Compound & Symmetry & Method & Bulk over shear modulus & Longitudinal sound speed [km/s] & Transverse sound speed [km/s] & Mean sound speed [km/s] & Debye temperature [K] & Minimum lattice thermal conductivity [W/(m K)] \\
\hline
monoclinic VSb(SeO$_{3}$)$_{4}$ & P2$_{1}$/c, no. 14 & r2SCAN & 1.47 & 4.39 & 2.62 & 2.90 & 353 & 0.90 \\